First-principles data

α-cristobalite SiO2(101) surface with 4.9 single silanols/nm², etch step (*O)3SiF + HF(g) + H2O(g) → (*O)2SiF2 + *OH + H2O(g) (HF breaking the Si-O back bond, with H2O as the proton's relay; biaxially strained by -4%), 1.50 nm² cell by HSE06-D3(BJ)//r2SCAN+rVV10 with a ωB97M-V cluster correction (remark: r2SCAN+rVV10 missed its lab check on barriers) -> activation barrier (from the adsorbed state) 1.47 eV, transition-state energy (relative to the separated reactants) 0.32 eV, reverse barrier (from the adsorbed products) 0.42 eV
Ge(100)-(2×1), with one H on each dimer atom, etch step (*Ge)GeF3 + F(g) → *Ge• + GeF4(g) (F• breaking the last Ge-Ge back bond; once the site has reacted with 2 HF), 1.28 nm² cell by RPBE//r2SCAN+rVV10 (remark: r2SCAN+rVV10 missed its lab check on barriers; a barrierless path may exist; its electronic state is in doubt; semilocal DFT tends to lower or remove radicals' barriers) -> activation barrier (from the start of the path) 0.31 eV, transition-state energy (relative to the separated reactants) -2.73 eV, reverse barrier (from the adsorbed products) 0.29 eV, overall barrier (largest rise from any state to a later one, desorption included) 0.31 eV
β-Si3N4 (0001) surface with NH2 and NH densities of 6.0 and 6.0 nm⁻², respectively, reaction N-H* + FeCp2 → N-Fe(C5H5)* + CpH (first ligand exchange), 1.50 nm² cell by HSE06-D3(BJ)//r2SCAN+rVV10 (remark: r2SCAN+rVV10 missed its lab check on barriers; a spin crossing wasn't calculated; its electronic state is in doubt) -> activation barrier (from the adsorbed state) 2.62 eV, transition-state energy (relative to the separated reactants) 2.05 eV, reverse barrier (from the adsorbed products) 0.96 eV, overall barrier (largest rise from any state to a later one, desorption included) 2.62 eV
aminated monoclinic HfO2(001), with 3.8 bridging NH2 and 3.8 bridging OH per nm², reaction N-H* + SiH3(NiPr2) → N-SiH3* + HNiPr2 (first ligand exchange), 1.06 nm² cell by rev-vdW-DF2//r2SCAN+rVV10 (remark: r2SCAN+rVV10 missed its lab check on barriers) -> activation barrier (from the adsorbed state) 0.99 eV, transition-state energy (relative to the separated reactants) 0.35 eV, reverse barrier (from the adsorbed products) 0.47 eV
dimerized silicon (100)-(2×1) with one Si–H bond per dimer atom, reaction Si-H* + TaCl5 → Si-Cl* + TaHCl4 (ligand's swap with surface hydrogen), 1.18 nm² cell by rev-vdW-DF2//r2SCAN+rVV10 (remark: not checked against measurements) -> activation barrier (from the adsorbed state) 0.97 eV, transition-state energy (relative to the separated reactants) 0.19 eV, reverse barrier (from the adsorbed products) 0.28 eV, overall barrier (largest rise from any state to a later one, desorption included) 1.11 eV
otherwise clean GaN(10-10), reaction NH3(g) + CH3* → NH2* + CH4(g) (exchange with a surface group; the molecule's H atom bonds to the surface group's C atom, and the rest of the molecule stays on the surface) at a surface Ga atom, a neighbouring N bears H, 1.32 nm² cell by RPBE//r2SCAN+rVV10 (remark: not checked against measurements; a higher saddle may lie on the way; the barrier may be largely the molecule's release from another site; the saddle covers only a later part of the step) -> activation barrier (from the adsorbed state) 1.49 eV, transition-state energy (relative to the separated reactants) 0.49 eV